Computed values

Crystal	Symmetry	Theory	E_form [eV/atom]
GeSi2S6	C2/c, monoclinic	r2SCAN+rVV10	-0.58
BiAu4Mg5	P4/mmm, tetragonal	r²SCAN	-0.50